Simulation summary

- monoclinic Ag1 Se3 Sr1 Y1 (space group P21/m): r²SCAN+rVV10 V_zz(Ag) 3.14 ×10²¹ V/m², Ag quadrupolar asymmetry parameter η_Q 0.06, V_zz(Sr) -1.81 ×10²¹ V/m², Sr quadrupolar asymmetry parameter η_Q 0.75, Sr quadrupolar coupling magnitude 13.3 MHz, highest NQR transition frequency for Sr 2.12 MHz